When carbon on the nitrogen site in Ca₃GeN₃ (R-3, #148) (1 in 12) is calculated with r²SCAN+rVV10, the total magnetization of the cell is 0.926 μB and the highest spin magnetic moment among all atomic sites is 0.218 μB.